Simulation summary

According to transition-state theory on rev-vdW-DF2//r2SCAN+rVV10 (no better than guessing on published processes), the initial uptake of tricarbonyl(trimethylenemethane)ruthenium after the inhibitor bis(dimethylamino)dimethylsilane (100 Pa; a full layer wherever it stays) on clean Ru(0001) versus OH/NH-terminated β-Si3N4(0001) (6.0 and 6.0 nm⁻², respectively) (precursor partial pressure 10 Pa) (remark: this method missed its lab check on sticking probabilities; first steps on ideal surfaces, not a film's selectivity; the limits are for a further step that takes 1 s or no time; the slab has a lower form; this approach missed its lab check on selectivity; uptake on Ru(0001) may be too high; uptake on hydroxylated Si3N4 may be too high) has a lower limit of log10 of the uptake rate on Ru(0001) over that on hydroxylated Si3N4 (250 °C) of 1.6, a lower limit of log10 of the uptake rate on Ru(0001) over that on hydroxylated Si3N4 (350 °C) of 1.3, a upper limit of log10 of the uptake rate on Ru(0001) over that on hydroxylated Si3N4 (250 °C) of 4.1 and a upper limit of log10 of the uptake rate on Ru(0001) over that on hydroxylated Si3N4 (350 °C) of 4.4.